Within r²SCAN, LaCO3F (space group P-62m) (+2.4% [0001]/[11-20] shear strain) (remark: without LO-TO splitting) is found to have a maximum zone-center phonon frequency (no LO-TO splitting) of 1467 cm-1. Sr4MgSe5 (space group R-3m) (on the lattice of Ca4MgSe5) was studied in HSE, where its theoretical band gap Eg equals 2.62 eV. ZrPtSn (space group F-43m) (+1.5% uniaxial deformation along [001]) was studied in r²SCAN, where its lowest Γ-point phonon frequency excluding acoustic modes (imaginary reported as negative) equals 162.1 cm-1. ZnSnO3 (space group Amm2) was studied in GGA-PBEsol (remark: without LO-TO splitting), where its maximum zone-center phonon frequency (no LO-TO splitting) equals 720 cm-1. Experimentally, unstrained BaSiO3 (P212121) has a refractive index of 1.67. 9R-BaSiO3 (-4.5% uniaxial deformation along [1-100]) was studied in GGA-PBEsol, where its lowest Γ-point phonon frequency excluding acoustic modes (imaginary reported as negative) equals 106.8 cm-1, its one-third of the trace of the high-frequency dielectric tensor equals 3.999 and its long-wavelength refractive index n∞ averaged over polarisation directions equals 2.000. ScInAlN3 (space group P3m1) (+2% biaxial strain in the (0001) plane, other dimensions held) was studied in r²SCAN, where its mean nearest-neighbour (NN) spacing equals 2.208 Å, its shortest In–X distance (X in the first shell) equals 2.302 Å and its first-shell In bond distance (max.) equals 2.341 Å. Within HSE, HfScRh2Cu2Si4 (space group C222) is found to have a formation energy per atom of -0.79 eV/atom. Within HSE, Cu2AlInSe4 (space group I-4) (remark: doubtful: it includes the strain energy of another functional's geometry) is found to have an energy relative to the composition-weighted average of CuInSe2 and CuAlSe2 in their I-42d forms of 2.042 meV per atom. Within r2SCAN+rVV10+SOC, Na3Hg2In3Te8 (space group P-4) (remark: doubtful: it includes the strain energy of another functional's geometry) is found to have a formation energy per atom of -0.55 eV/atom. Within HSE12s, Au2SnSb (space group R-3m) ((11-20)-plane biaxial strain: +0.75%) is found to have a cell volume per atom of 23.2 Å3/atom. SrBaCu2As2 (space group P-3m1) was studied in GGA-PBEsol, where its cell volume per atom equals 22.9 Å3/atom. Within HSE12s+SOC, Co2AlGe2 (space group P-3m1) is found to have a cell volume per atom of 12.8 Å3/atom.